Simulation summary

Q: What does transition-state theory on optB88-vdW//r2SCAN+rVV10 give for the reaction Mo(CO)5* + H2 → Mo(CO)4(H2)* + CO on amorphous HfO2 with 6.7 OH per nm², carrying the product of Mo(CO)6 → Mo(CO)5* + CO (1.19 nm² cell, gas at 10 Pa) (remark: not checked against measurements; one patch of a glass that a learned potential made)?
A: The Arrhenius activation energy for product desorption into the gas phase at 250 °C is 0.34 eV and the common logarithm of k_des in s⁻¹ for the volatile product at 250 °C is 11.2.

Task: estimate the transition-state theory on r2SCAN+rVV10 result for the reaction O-H* + Si(NCO)4 → O-Si(NCO)3* + HNCO on SiOCH, modeled as methylated amorphous SiO2 with 2.8 Si-CH3 and 1.4 OH per nm² (10 Pa gas pressure, 1.45 nm² cell) (remark: not checked against measurements; one patch of a glass that a learned potential made; the slab may have a lower form).
Answer: Arrhenius activation energy for product desorption into the gas phase at 250 °C 0.36 eV, log10 of the prefactor of desorption of the gaseous product in s⁻¹ at 250 °C 15.3 and common logarithm of k_des in s⁻¹ for the volatile product at 250 °C 11.8